Simulation summary

- clean Ru(0001) surface, reaction SiH(NMe2)3 → Si(NMe2)3* + H* (SiH(NMe2)3 = tris(dimethylamino)silane) at a full inhibitor layer of butanethiol (bound by BuSH → C4H9S* + ½ H2; 5.7 per nm²), less one molecule per cell,, 1.57 nm² cell: rev-vdW-DF2//r2SCAN+rVV10 (remark: not checked against measurements; a higher saddle may lie on the way) transition-state energy (relative to the separated reactants) 2.58 eV, activation barrier (from the adsorbed state) 3.11 eV
- clean W(110) surface, reaction [C6H5N]H* + Zr(NMe2)4 → [C6H5N]Zr(NMe2)3* + HNMe2 (Zr(NMe2)4 = tetrakis(dimethylamido)zirconium) at a full inhibitor layer of aniline (bound by aniline → C6H6N* + ½ H2; 2.7 per nm²), 1.48 nm² cell: r2SCAN+rVV10 (remark: not checked against measurements) transition-state energy (relative to the separated reactants) -0.13 eV, activation barrier (from the adsorbed state) 0.89 eV, reaction energy (from the separated reactants to the adsorbed products) -1.13 eV, reaction energy (from the separated reactants to the separated products) -0.68 eV
- clean TiN(100), reaction MoO2Cl2 → MoO2Cl* + Cl* at a full inhibitor layer of hexafluoroacetylacetone (enol) (bound by Hhfac → C5HO2F6* + ½ H2; 2.8 per nm²), 1.78 nm² cell: rev-vdW-DF2//r2SCAN+rVV10 (remark: not checked against measurements; its electronic state is in doubt; the top may be a constrained point on the way into the layer) transition-state energy (relative to the separated reactants) 1.09 eV, shift of the transition-state energy by the inhibitor (inhibited less uninhibited surface, each at its best site) 4.34 eV
- a-HfO2 slab with 6.7 surface OH per nm², reaction O-[C4H12NSi]* + Hf(OiPr)4 → O-Hf(OiPr)3* + [C4H12NSi]OiPr (Hf(OiPr)4 = tetraisopropoxohafnium) at a full inhibitor layer of bis(dimethylamino)dimethylsilane (bound by SiMe2(NMe2)2 + H* → SiC4H12N* + C2H7N; 1.7 per nm²), 1.19 nm² cell: optB88-vdW//r2SCAN+rVV10 (remark: not checked against measurements; one patch of a glass that a learned potential made) transition-state energy (relative to the separated reactants) 0.65 eV, reaction energy (from the separated reactants to the adsorbed products) -1.30 eV, reaction energy (from the separated reactants to the separated products) -0.38 eV
- clean Cu(111) surface, reaction Ru(tmm)(CO)3 → Ru(CO)3* + tmm* (Ru(tmm)(CO)3 = tricarbonyl(trimethylenemethane)ruthenium) at a full inhibitor layer of p-toluidine (bound by toluidine → C7H8N* + ½ H2; 4.0 per nm²), 1.48 nm² cell: optB88-vdW//r2SCAN+rVV10 (remark: not checked against measurements; a surface atom is drawn up, over an unknown barrier; from a constrained structure, not a true saddle; its electronic state is in doubt) transition-state energy (relative to the separated reactants) 3.12 eV, activation barrier (from the adsorbed state) 3.68 eV, shift of the transition-state energy by the inhibitor (inhibited less uninhibited surface, each at its best site) 3.22 eV